Calculated properties

[HSE06+D3(BJ)] Ti2Mo2S5Te3 in P3m1: volume = 19.6 A^3/atom